Calculated properties

InGaZnO4 in the amorphous phase, O atom (neighbours Ga at 1.86 Å (which has 3 O), Zn at 1.93 Å (4 O), In at 2.07 Å (6 O); 3.41 Å from the defect) at an O vacancy holding one H (charge 0; as H on metal; the missing O was bonded to 1 In, 1 Ga and 1 Zn; nearest metals Ga at 1.9 Å, Zn at 1.9 Å, In at 2.5 Å, Ga at 2.6 Å and In at 2.9 Å) by HSE06 on r2SCAN geometries (remark: not checked against measurements; a learned potential made the glass; it may ionize in a larger cell; this form is never the stable one in HSE06) → ¹⁷O isotropic hyperfine coupling constant -27.8 MHz, ¹⁷O HFC tensor principal value of least magnitude -14.6 MHz, intermediate-magnitude principal value of the ¹⁷O hyperfine tensor -15.2 MHz, oxygen-17 principal hyperfine parameter A of largest magnitude -53.6 MHz
Nd/Al co-doped CaTiO3 perovskite (3 Nd replacing Ca and 3 Al replacing Ti per 8 f.u.), one special quasirandom structure, stress-free, space group P1 by GGA-PBEsol (remark: not checked against measurements) → min. optical phonon freq. at Γ (40 atoms/cell, no NAC) 81 1/cm, maximum optical phonon frequency at Γ (40-atom cell, LO–TO splitting neglected) 795 1/cm
HCl-induced Ge–O bond scission in GeF3-OSi(OH)3 (a cluster representing germanium silicate) in water, associative mechanism, not the lowest pathway located, 3 additional explicit waters, preformed etchant complex at 1 mol/L by LC-ωPBE-D3(BJ)/SMD//B3LYP-D4 (remark: this method missed its lab check; rough, as a constrained structure stands in for a saddle) → Gibbs energy of activation at 25 °C taken as the largest increase from the reactants or any preceding minimum 28.3 kJ mol⁻¹
amorphous phase of In-Ga-Zn-O with 3:2:1 cation stoichiometry, O atom (bonded to 1 In, 1 Ga and 1 Zn; 3.31 Å from the defect) at an O vacancy (charge 0; the missing O was bonded to 3 In; nearest metals In at 1.7 Å, In at 2.0 Å, In at 2.3 Å, Ga at 3.0 Å and Ga at 3.5 Å) by LAK on r2SCAN geometries (remark: such values missed their lab check; a learned potential made the glass; the sign means little, as η is near 1) → ¹⁷O quadrupolar coupling constant C_Q 4.05 MHz
diamond cubic Si, Ni–In defect pair (Ni_{i}–In_{Si}), lowest-energy configuration for each charge state by DD-r2SCAN → lowest principal value of the elastic dipole tensor for q = +1, E_F = E_VBM (positive = expansive) -0.2 eV, middle eigenvalue of the elastic dipole tensor, charge state +1, E_F at the valence band maximum (positive for lattice expansion) 14.0 eV, maximum eigenvalue of the elastic dipole tensor P_ij for q = +1 and E_F = E_VBM (positive = expansive) 17.8 eV
WC in P-6m2, no. 187, WC structure, sheared on the (11-22) plane in the [11-2-3] direction, all other stresses zero by GGA-PBEsol (remark: not checked against measurements) → critical engineering shear strain at the stress peak 28 %
Si2CN4 in Aea2, no. 41, La-for-C substitution (La_{C}) by r2SCAN meta-GGA → Q_Bader(La), q = +3 1.98 e, Q_Bader(La), q = +2 2.01 e, Q_Bader(La), q = +1 1.96 e, Q_Bader(La), q = -1 1.93 e, Q_Bader(La), q = -2 1.96 e
reaction Hf(CH3)2Cp2* → Hf(cyclo[CCHCHCHCH])(CH3)2(Cp)* + H* on Si-terminated HfSi(210) (axes b < c < a) by harmonic transition-state theory on rev-vdW-DF2 (remark: this method missed its lab check on barriers) → log10 of the forward rate constant in s⁻¹ at 200 °C 4.0, log10 of the forward rate constant in s⁻¹ at 300 °C 5.6, log10 of the forward rate constant in s⁻¹ at 400 °C 6.7, log10 of the reaction probability per incident gas molecule at 300 °C -1.8
LaSi2 in I41/amd, no. 141, vacancy–N defect pair (Vac_{Si}–N_{i}), in a hole beside the vacant site by GGA-PBEsol (remark: not checked against measurements) → ΔE_f relative to the most stable N site (La-rich limit set by E_f = 0 for a native defect) 0.00 eV, ΔE_f relative to the most stable N site (Si-rich limit set by E_f = 0 for a native defect) 0.99 eV, formation energy relative to the most stable N site, at the midpoint of the chemical potential range 0.26 eV
the reaction Ti(CH3)Cl3* + H* → TiCl3* + CH4* on Si-terminated C54-TiSi2(111) precovered with 17.6 H per nm², 1.36 nm² cell by RPBE//rev-vdW-DF2 (remark: the surface itself rearranges; the layer rearranges into a higher form than its reference, and a lower one may exist; it may split as it lands; the layer has a lower arrangement that the search missed; the barrier may be far too high, as the path may not begin at the reactant's lowest pose; the search may have missed a lower arrangement of the layer; may include a further rebuilding of the surface) → activation energy relative to the separately adsorbed reactants 0.87 eV
polar orthorhombic (Pca21) HfO2 with Sc on 12.5% of the cation sites and Mo on 6.25% of the cation sites, stress-free, one quasi-random Hf26Sc4Mo2O64 cell, lowest unconstrained path found for polarization reversal in 32 formula units by r2SCAN+rVV10 (remark: the saddle is unconfirmed) → V_TS per cation 33.33 Å3, calculated band gap (at the transition state) 2.5 eV
Si0.5Ge0.5(100)(2×1) with two H per dimer (one on each atom), etch step (*Ge)(*Si)Ge(OH)2 + H2O(g) → (*Si)Ge(OH)3 + *GeH (H2O breaking the Ge-Ge back bond; once the site has reacted with 1 H2O), at the Ge initially bonded to O at 1.79 and 1.80 Å, Si at 2.40 Å and Ge at 2.44 Å, breaking its 2.44 Å bond, 1.22 nm² cell by r2SCAN+rVV10 (remark: one random arrangement of the alloy) → zero-point vibrational energy (ZPVE) correction to the barrier height from the adsorbed state -0.17 eV, ZPE correction to the transition-state energy relative to the separated reactants -0.06 eV, zero-point energy term in the adsorption energy of the pre-reaction complex 0.11 eV, ΔZPE of reaction, from isolated reactants to product 0.00 eV